First-principles data

1. magnesium indium telluride (Ama2): sX-LDA calculated minimum direct band gap 0.910 eV
2. Cu₂NbO₆V (R3), under uniaxial strain of -4.5% in the [0001] direction: HSE calculated minimum direct band gap 1.872 eV, energy relative to the unstrained structure 8.839 meV per atom, longitudinal stress in uniaxial tension (+) or compression (−) -5.420 GPa
3. Nb₂O₆Pb (C2/c): GW (G₀W₀@HSE06) calculated minimum direct band gap 4.671 eV
4. Ge₆SSe₄Te (Cm), pressure: 4.5 GPa: GAM calculated minimum direct band gap 0.235 eV
5. Li₂Nb₂O₇Sr (I4/mmm), -1% isotropic strain within the (001) plane: HSE calculated minimum direct band gap 3.525 eV, energy relative to the unstrained structure 2.719 meV per atom, half-trace of the in-plane stress tensor (compression negative) -3.599 GPa
6. Cd₂MgSe₃ (Immm), keeping the Ca₂MgSe₃ lattice: HSE calculated minimum direct band gap 0.801 eV
7. Na₂S₄SnZn (I4̄2m): AK13 calculated minimum direct band gap 2.856 eV; vs experiment: Na2S4SnZn (tetragonal, I-4): band gap 3.1 eV
8. Cs₂K₂PSb₃Zn₄ (Cm), under uniaxial strain of +2.4% in the [001] direction: r²SCAN calculated minimum direct band gap 0.239 eV